orthorhombic BiSbS3 [Pnma, no. 62], point defect V_S^{0} by HSE06+D3 → vacancy-induced change in total magnetic moment 0.00 Bohr magnetons
orthorhombic Hf2Sb [Pnnm, no. 58], point defect V_Hf^{0} by r2SCAN → vacancy-induced change in total magnetic moment 0.00 Bohr magnetons
cubic AgLiSe [F-43m, no. 216], point defect V_Ag^{0} by r2SCAN → vacancy-induced change in total magnetic moment 0.00 Bohr magnetons
tetragonal AlNiCu2S4 [P-42m, no. 111], point defect V_Cu^{0} by r2SCAN → vacancy-induced change in total magnetic moment 0.15 Bohr magnetons
monoclinic Pd3Ni2 [C2/c, no. 15], point defect V_Ni^{0} by r2SCAN → vacancy-induced change in total magnetic moment -0.68 Bohr magnetons
tetragonal Y2Ge2O7 [P4_12_12, no. 92], point defect V_O^{0} by r2SCAN → vacancy-induced change in total magnetic moment 0.00 Bohr magnetons
monoclinic Ba3Si2Te2 [P2/c, no. 13], point defect V_Te^{0} by r2SCAN+rVV10 → vacancy-induced change in total magnetic moment 0.02 Bohr magnetons
zircon-type TaBO4, point defect V_Ta^{0} by r2SCAN → vacancy-induced change in total magnetic moment 1 Bohr magnetons
orthorhombic NbMg2Li3O6 [Fddd, no. 70], point defect V_Nb^{0} by r2SCAN → vacancy-induced change in total magnetic moment 1 Bohr magnetons
triclinic V5Zn6Li6SbO24 [P1, no. 1], point defect v_O^{0} by r2SCAN → vacancy-induced change in total magnetic moment 0.00 Bohr magnetons
monoclinic W2N3 [Cm, no. 8], point defect V_N^{0} by r2SCAN → vacancy-induced change in total magnetic moment 1.01 Bohr magnetons
tetragonal Mg4Se3S [I-42m, no. 121], point defect V_Mg^{0} by r2SCAN+rVV10 → vacancy-induced change in total magnetic moment 0.00 Bohr magnetons